First-principles data

When a vacant C lattice site in 4H-CSi (1×10²⁰ cm⁻³ defects of charge +2 on quasi-cubic C sites of the 4H lattice, mean over crystal directions, ignoring scattering by free carriers) is calculated with HSE06 (partly with r²SCAN force constants) + T-matrix and Boltzmann transport (remark: the same calculation in r2SCAN missed its lab check on dopants that give free carriers; the defect's scattering is probably a little low; from a small supercell, whose images affect the defect strongly; a lower structure may have been missed; this charge state may not be the stable one), the lattice thermal conductivity at 300 K with a boundary scattering length of 20 nm is 25.0 W m⁻¹ K⁻¹, the lattice thermal conductivity at 300 K with a boundary scattering length of 100 nm is 50.9 W m⁻¹ K⁻¹ and the lattice thermal conductivity at 300 K with a boundary scattering length of 1000 nm is 87.5 W m⁻¹ K⁻¹.